crystal & symmetry & case & functional & atomic volume [Å³/atom] \\
\hline
SrNiSeO$_6$ & P312 & P = 6 GPa & SG4 & 11.7 \\
LiBiS2 & R-3m & - & r2SCAN+D4 & 21.1 \\